Calculated properties

crystal	symmetry	case	functional	remark	result
Cd5Al3	F222	-	LDA	doubtful	DOS near E_F (about ±0.2 eV) 0.361 states/eV per atom
CaBe2Ge2-type SrPt2As2	-	uniaxial [100] strain of -0.75%	PBEsol	doubtful: the k-mesh, or the interpolation on it, may be too coarse	DOS near E_F (about ±0.2 eV) 0.624 states/eV per atom
tetragonal copper indium oxide	P4mm	-	LDA	-	DOS near E_F (about ±0.2 eV) 0.380 states/eV per atom
hexagonal Ru6GaSn	P-6m2	-	PBEsol	-	DOS near E_F (about ±0.2 eV) 1.459 states/eV per atom; spin polarization P close to the Fermi level 2.81 %; maximum site-projected spin moment 0.246 Bohr magnetons
orthorhombic MnCoPdNi	Pmm2	(010)-plane biaxial strain: +1%	LDA	-	DOS near E_F (about ±0.2 eV) 1.150 states/eV per atom; average Fermi velocity 2.066 10⁵ m/s; spin polarization P close to the Fermi level -22.96 %; maximum site-projected spin moment 3.060 Bohr magnetons
Hf3InN4	Pm-3m	-	PBEsol	doubtful: the average over energy may be far from the value at the Fermi level itself, and can even change the other way	DOS near E_F (about ±0.2 eV) 0.274 states/eV per atom
trigonal HgSiBi2	P3m1	pressurized to 1.5 GPa	r2SCAN	-	DOS near E_F (about ±0.2 eV) 0.471 states/eV per atom; average Fermi velocity 4.833 10⁵ m/s
orthorhombic Al2B2N3Sb	Amm2	pressurized to 8 GPa	LDA	-	DOS near E_F (about ±0.2 eV) 0.173 states/eV per atom
Nb4W2C3	C2/m	-	r2SCAN	-	DOS near E_F (about ±0.2 eV) 0.405 states/eV per atom
monoclinic Pt2PdRuGe2Si2	Pm	-	PBEsol	-	DOS near E_F (about ±0.2 eV) 0.297 states/eV per atom
HfZrN2	R-3m	-1.5% biaxial strain in the (0001) plane	PBEsol	-	DOS near E_F (about ±0.2 eV) 0.297 states/eV per atom; average Fermi velocity 8.467 10⁵ m/s; strain energy 8.123 meV/atom; average in-plane stress (tensile positive) -7.532 GPa
trigonal WSnTe4	P3m1	-	LDA	doubtful: the result may have an error that comes from the set-up or the analysis	DOS near E_F (about ±0.2 eV) 0.577 states/eV per atom
trigonal TaReS2Se2	P3m1	-	LDA	-	DOS near E_F (about ±0.2 eV) 0.789 states/eV per atom
trigonal Sn2HgSeTe2	P-3m1	(0001)-plane biaxial strain: -0.5%	revPBE	-	DOS near E_F (about ±0.2 eV) 0.381 states/eV per atom
WC-type niobium nitride	-	-	PW91	-	DOS near E_F (about ±0.2 eV) 0.117 states/eV per atom
trigonal AgInP2C2	P-3m1	pressurized to 3 GPa	PW91	-	DOS near E_F (about ±0.2 eV) 0.201 states/eV per atom
cubic Mn6AlIn	Pm-3	-	PBEsol	-	DOS near E_F (about ±0.2 eV) 1.441 states/eV per atom; spin polarization P close to the Fermi level 29.92 %; maximum site-projected spin moment 0.577 Bohr magnetons
hexagonal LaGa2	P6/mmm	(0001) plane strained biaxially by +1%, remaining dimensions unchanged	PBE	-	DOS near E_F (about ±0.2 eV) 0.535 states/eV per atom; average Fermi velocity 4.702 10⁵ m/s; strain energy 2.447 meV/atom; average in-plane stress (tensile positive) 1.808 GPa
hexagonal tantalum carbide	P63/mmc	initialized in the wurtzite phase	r2SCAN	-	DOS near E_F (about ±0.2 eV) 0.414 states/eV per atom; relative energy (rocksalt phase = 0) 138.6 meV/atom
CoCd	P-6m2	-	PBE	-	DOS near E_F (about ±0.2 eV) 1.230 states/eV per atom; average Fermi velocity 2.480 10⁵ m/s; spin polarization P close to the Fermi level -73.89 %; maximum site-projected spin moment 1.578 Bohr magnetons
hexagonal CuIn	P-6m2	fixed AgIn cell	PBE	-	DOS near E_F (about ±0.2 eV) 0.372 states/eV per atom; average Fermi velocity 9.848 10⁵ m/s
layered perovskite Sr2MoO4	-	uniaxial [100] strain of +2.4%	PBEsol	-	DOS near E_F (about ±0.2 eV) 0.412 states/eV per atom; strain energy 6.019 meV/atom; uniaxial tensile stress (negative in compression) 5.554 GPa
cubic AlCNi3	Pm-3m	uniaxial [110] strain of +1.5%	LDA	-	DOS near E_F (about ±0.2 eV) 0.416 states/eV per atom
monoclinic Ti4Si3Ge	P2/m	(001)-plane biaxial strain: -1%	PBE	-	DOS near E_F (about ±0.2 eV) 0.548 states/eV per atom; strain energy 2.006 meV/atom; average in-plane stress (tensile positive) -1.730 GPa